gallium zinc oxide (amorphous, 1 Ga per 1 Zn), O atom (neighbours Ga at 1.87 Å (which has 4 O), Ga at 1.89 Å (4 O), Ga at 1.91 Å (3 O); 2.98 Å from the defect) at an O vacancy (charge 0; the missing O was bonded to 1 Ga and 2 Zn; nearest metals Ga at 1.4 Å, Zn at 1.5 Å, Zn at 1.8 Å, Ga at 3.3 Å and Ga at 3.4 Å)
functional: r2SCAN with a full core hole
remark: such values missed their lab check; a learned potential made the glass
chemical shift of the O K absorption edge onset vs. the same atom with the defect absent: -0.63 eV
change in oxygen K-edge X-ray absorption centroid energy from that of the same atom without the defect: 0.04 eV

amorphous In-Ga-Zn oxide (In:Ga:Zn = 2:3:1), O atom (neighbours Ga at 1.85 Å (which has 4 O), Ga at 1.86 Å (4 O), In at 2.13 Å (5 O); 3.92 Å from the defect) at an O vacancy (charge 0; the missing O was bonded to 1 In and 3 Ga; nearest metals In at 1.8 Å, Ga at 2.0 Å, Ga at 2.3 Å, Ga at 2.3 Å and Zn at 3.5 Å)
functional: r2SCAN with half a core hole
remark: such values missed their lab check; a learned potential made the glass
chemical shift of the O K absorption edge onset vs. the same atom with the defect absent: 0.14 eV
change in oxygen K-edge X-ray absorption centroid energy from that of the same atom without the defect: -0.24 eV

amorphous InGaZnO4 (cooled at 3 K/ps), O atom (of those within 4 Å) whose 1s level changes most at an O vacancy (charge 0)
functional: LAK with a full core hole on r2SCAN geometries
remark: such values missed their lab check; a learned potential made the glass; some sites may ionize in a larger cell; some sites include a lasting rearrangement of the glass
mean change in the oxygen K-edge X-ray absorption onset energy of the same atom on introducing the defect (5 sites coordinated to 1 In and 2 Ga): -0.31 eV
O K-edge XANES onset-energy shift relative to the defect-free host at the same atom, averaged over the 6 sites coordinated by 1 In, 1 Ga and 1 Zn: -0.44 eV
site-averaged oxygen K-edge X-ray absorption centroid shift (31 sites, each referenced to the same atom without the defect): -0.04 eV
change in centroid energy of an atom's O K-edge absorption on introducing the defect, lowest of 31 sites: -0.41 eV
shift in the center of gravity of the O K-edge absorption spectrum relative to the same atom in the defect-free structure, highest value among 31 sites: 0.37 eV

amorphous In-Ga-Zn-O (In:Ga:Zn = 2:1:1), O atom (neighbours Zn at 1.89 Å (which has 3 O), Zn at 1.99 Å (4 O), In at 2.16 Å (4 O), In at 2.28 Å (6 O); 2.69 Å from the defect) at an O vacancy (charge 0; the missing O was bonded to 2 In and 2 Zn; nearest metals Zn at 1.6 Å, In at 1.9 Å, In at 2.2 Å, Zn at 2.4 Å and In at 3.5 Å)
functional: r2SCAN with half a core hole
remark: such values missed their lab check; a learned potential made the glass
chemical shift of the O K absorption edge onset vs. the same atom with the defect absent: -0.90 eV
change in oxygen K-edge X-ray absorption centroid energy from that of the same atom without the defect: -0.27 eV

amorphous In-Ga-Zn-O (In:Ga:Zn = 2:1:3), O atom (neighbours Zn at 1.91 Å (which has 4 O), Ga at 1.91 Å (4 O), Zn at 1.96 Å (4 O), In at 2.26 Å (6 O); 2.78 Å from the defect) at an O vacancy (charge 0; the missing O was bonded to 2 In and 1 Zn; nearest metals In at 2.0 Å, Zn at 2.3 Å, In at 2.6 Å, Zn at 2.6 Å and In at 3.0 Å)
functional: LAK with a full core hole on r2SCAN geometries
remark: such values missed their lab check; a learned potential made the glass; it may ionize in a larger cell
chemical shift of the O K absorption edge onset vs. the same atom with the defect absent: -0.34 eV
change in oxygen K-edge X-ray absorption centroid energy from that of the same atom without the defect: -0.11 eV

amorphous In-Ga-Zn-O (In:Ga:Zn = 1:3:2), O atom (neighbours Ga at 1.90 Å (which has 4 O), Zn at 2.10 Å (4 O), In at 2.22 Å (5 O), In at 2.26 Å (6 O); 2.76 Å from the defect) at an O vacancy (charge +2; the missing O was bonded to 2 In, 1 Ga and 1 Zn; nearest metals Zn at 2.2 Å, In at 2.3 Å, In at 2.3 Å, Ga at 2.9 Å and Ga at 3.2 Å)
functional: r2SCAN with a full core hole
remark: such values missed their lab check; a learned potential made the glass
chemical shift of the O K absorption edge onset vs. the same atom with the defect absent: -0.61 eV
change in oxygen K-edge X-ray absorption centroid energy from that of the same atom without the defect: -0.12 eV

amorphous In-Ga-Zn-O (In:Ga:Zn = 5:1:6), O atom (neighbours Ga at 2.07 Å (which has 4 O), In at 2.16 Å (4 O), In at 2.18 Å (5 O), Zn at 2.18 Å (5 O); 2.15 Å from the defect) at an O vacancy (charge 0; the missing O was bonded to 2 In and 1 Ga; nearest metals In at 1.6 Å, Ga at 1.7 Å, In at 2.4 Å, Zn at 3.3 Å and In at 3.6 Å)
functional: r2SCAN with half a core hole
remark: such values missed their lab check; a learned potential made the glass; it may ionize in a larger cell
chemical shift of the O K absorption edge onset vs. the same atom with the defect absent: -0.26 eV
change in oxygen K-edge X-ray absorption centroid energy from that of the same atom without the defect: -0.60 eV

indium zinc oxide (amorphous, 5 In per 1 Zn), O atom (of a hydroxyl; neighbours Zn at 2.02 Å (which has 4 O), In at 2.18 Å (6 O), In at 2.37 Å (6 O); H at 0.992 Å; 0.99 Å from the defect) at interstitial H (charge +1; as a hydroxyl; nearest metals Zn at 2.4 Å, In at 2.6 Å, In at 2.7 Å, In at 3.0 Å and In at 3.1 Å)
functional: LAK with a full core hole on r2SCAN geometries
remark: such values missed their lab check; a learned potential made the glass
chemical shift of the O K absorption edge onset vs. the same atom with the defect absent: 1.77 eV
change in oxygen K-edge X-ray absorption centroid energy from that of the same atom without the defect: 1.10 eV